Simulation summary

CsRbSe4Y2 in P-6m2; PET-OMAD-S (machine-learned potential); lowest optical phonon at the zone centre (negative if imaginary): 36.22 cm⁻¹
Be2PbTe4Zn in P3m1, in the Be2HgZnTe4 lattice; HISS+SOC; lowest optical phonon at the zone centre (negative if imaginary): -30.22 cm⁻¹